Simulation summary

α-cristobalite SiO₂(101) slab with 4.9 single Si–OH groups per square nanometer of surface, reaction Mg-O-H* + InMe3 → Mg-O-InMe2* + CH4 (next cycle's ligand exchange; following O-H* + MgCp2 → O-Mg(C5H5)* + CpH and then O-Mg(C5H5)* + H2O → O-Mg(OH)* + CpH; the grafted Mg is bonded to two O and one OH of the surface), 1.63 nm² supercell by transition-state theory on HSE06-D3(BJ)//r²SCAN+rVV10 (remark: r2SCAN+rVV10 missed its lab check on barriers; the reference surface relaxed to a lower form; the starting fragment isn't quite the equation's) -> log_10 k(100 °C) for barrier crossing by the adsorbed reactant (k in s⁻¹) 9.0, log_10 k(200 °C) for barrier crossing by the adsorbed reactant (k in s⁻¹) 9.9, log_10 k(300 °C) for barrier crossing by the adsorbed reactant (k in s⁻¹) 10.4, log_10 k(400 °C) for barrier crossing by the adsorbed reactant (k in s⁻¹) 10.8
Si(100)-(2×1) with a monolayer of hydrogen (one H on every dimerized Si), reaction Si-H* + Zr(NMe2)4 → Si-NMe2* + ZrH(NMe2)3 (ligand's swap with surface hydrogen), 1.18 nm² supercell by transition-state theory on rev-vdW-DF2//r²SCAN+rVV10 (remark: not checked against measurements; the products lie above the transition state) -> log_10 k(100 °C) for barrier crossing by the adsorbed reactant (k in s⁻¹) 3.6, log_10 k(200 °C) for barrier crossing by the adsorbed reactant (k in s⁻¹) 5.4, log_10 k(300 °C) for barrier crossing by the adsorbed reactant (k in s⁻¹) 6.6, log_10 k(400 °C) for barrier crossing by the adsorbed reactant (k in s⁻¹) 7.5
hydroxylated (-111) surface of monoclinic HfO₂, bearing 2.3 terminal and 2.3 bridging OH groups per square nanometre, reaction O-H* + O-AlMe(OiPr)* → (O)2Al(OiPr)* + CH4 (later ligand exchange; following O-H* + AlMe2(OiPr) → O-AlMe(OiPr)* + CH4; the grafted Al is bonded to one O and one OH of the surface), 1.31 nm² surface cell by transition-state theory on r²SCAN+rVV10 (remark: this method missed its lab check on barriers) -> decadic logarithm of the kinetic constant for passing over the barrier, k in s⁻¹, at 100 °C -8.4, decadic logarithm of the kinetic constant for passing over the barrier, k in s⁻¹, at 200 °C -3.9, decadic logarithm of the kinetic constant for passing over the barrier, k in s⁻¹, at 300 °C -0.9, decadic logarithm of the kinetic constant for passing over the barrier, k in s⁻¹, at 400 °C 1.1